At the LDA level, the (001) ordered Sn₀.₂Ge₀.₄Si₀.₄ surface [C2/m, #12] (H-terminated 11.0 Å slab) shows an electron affinity of 3.96 eV.